## 4H-SiC, O–H defect pair (Oᵢ–Hᵢ), net spin 1 μB at charge 0 and 0 μB at charge -1, in a metastable form at charge 0
r²SCAN results
remark: one charge is never the lowest (negative U); such energies were too low in their lab check
vertical emission energy if radiative (electron capture at charge 0): 1.68 eV
vertical photoionization energy (hole release from charge 0): 0.93 eV

## alpha-Al2O3 (R-3c), Ni on Al's site, net spin 1 μB at charge 0 and 2 μB at charge -1
HSE results
remark: such energies were too low in their lab check
vertical emission energy if radiative (electron capture at charge 0): 4.56 eV
vertical photoionization energy (electron release from charge -1): 7.17 eV
vertical emission energy if radiative (hole capture at charge -1): 0.95 eV
vertical photoionization energy (hole release from charge 0): 3.56 eV

## BN (F4̄3m, cubic), B self-interstitial (Bᵢ), net spin 0 μB at charge +1 and 1 μB at charge 0, in a metastable form at charge +1
r²SCAN results
remark: such energies were too low in their lab check
vertical emission energy if radiative (electron capture at charge +1): 0.51 eV
vertical photoionization energy (electron release from charge 0): 3.70 eV
vertical emission energy if radiative (hole capture at charge 0): 1.29 eV
vertical photoionization energy (hole release from charge +1): 4.48 eV

## hexagonal La₂O₃, Cu on the La site (CuLa), net spin 1 μB at charge -1 and 0 μB at charge -2
r²SCAN results
remark: it has rearranged away from the named sites; such energies were too low in their lab check
vertical emission energy if radiative (electron capture at charge -1): 0.56 eV
vertical photoionization energy (electron release from charge -2): 3.82 eV

## wurtzite ZnO, vacancy–Cu defect pair (VO–CuZn), net spin 1 μB at charge +2 and 0 μB at charge +1
DD-r2SCAN results
remark: such values missed their lab check
vertical emission energy if radiative (electron capture at charge +2): 0.30 eV
vertical photoionization energy (electron release from charge +1): 2.05 eV
vertical emission energy if radiative (hole capture at charge +1): 1.30 eV
vertical photoionization energy (hole release from charge +2): 3.05 eV

## diamond cubic Si, Cr–In defect pair (Crᵢ–In_{Si}), net spin 4 μB at charge +1 and 5 μB at charge 0
r²SCAN results
remark: such energies were too low in their lab check
vertical emission energy if radiative (electron capture at charge +1): 0.51 eV
vertical photoionization energy (electron release from charge 0): 0.65 eV
vertical emission energy if radiative (hole capture at charge 0): 0.13 eV
vertical photoionization energy (hole release from charge +1): 0.26 eV

## C-type Y₂O₃, Ge on the Y site (GeY), on the Y site with 6 O neighbours at a mean 2.28 Å, net spin 0 μB at charge +1 and 1 μB at charge 0
r²SCAN results
remark: one charge is never the lowest (negative U); the host also self-traps holes; such energies were too low in their lab check
vertical emission energy if radiative (hole capture at charge 0): 1.15 eV

## quartz (SiO₂) (P3₂21, trigonal), Zr–S defect pair (ZrSi–SO), net spin 0 μB at charge +2 and 1 μB at charge +1, in a metastable form at charge +1
DD-r2SCAN results
remark: it has rearranged away from the named sites; a lower electronic state was found; such values missed their lab check
vertical emission energy if radiative (electron capture at charge +2): 3.55 eV
vertical photoionization energy (hole release from charge +2): 7.03 eV

## zinc-blende SiGe, vacancy–P defect pair (VSi–PGe), an ordered alloy, net spin 1 μB at charge 0 and 2 μB at charge -1
HSE results
remark: the spin is unsure; such energies were too low in their lab check
vertical emission energy if radiative (electron capture at charge 0): 0.45 eV
vertical photoionization energy (electron release from charge -1): 0.77 eV
vertical emission energy if radiative (hole capture at charge -1): 0.32 eV
vertical photoionization energy (hole release from charge 0): 0.65 eV

## 3C-GaP, Ni on the Ga site (NiGa), net spin 2 μB at charge -1 and 1 μB at charge -2
r²SCAN results
remark: such energies were too low in their lab check
vertical emission energy if radiative (electron capture at charge -1): 0.37 eV
vertical photoionization energy (electron release from charge -2): 0.68 eV
vertical emission energy if radiative (hole capture at charge -2): 1.16 eV
vertical photoionization energy (hole release from charge -1): 1.48 eV

## β-Si₃N₄, C–B defect pair (CN–BSi), on the N site with 3 Si neighbours at a mean 1.73 Å, net spin 0 μB at charge +2 and 1 μB at charge +1
HISS results
remark: such values missed their lab check
vertical emission energy if radiative (electron capture at charge +2): 3.85 eV
vertical photoionization energy (hole release from charge +2): 2.78 eV

## monoclinic HfO₂ (P2₁/c, monoclinic), H–vacancy defect pair (Hᵢ–V_{Hf}), net spin 0 μB at charge +1 and 1 μB at charge 0, in a metastable form at charge +1
HSE results
remark: may be a broken-symmetry spin state; such energies were too low in their lab check
vertical emission energy if radiative (electron capture at charge +1): 4.38 eV